r²SCAN+rVV10 run on single Ru adatom on the Cu_0.75Sb_0.25 top layer of Cu(111) (remark: the adatom is metastable, as it's lower once it enters or rearranges the surface; the added element's arrangement is assumed) finished: energy change on exchange with a surface atom = -1.520 eV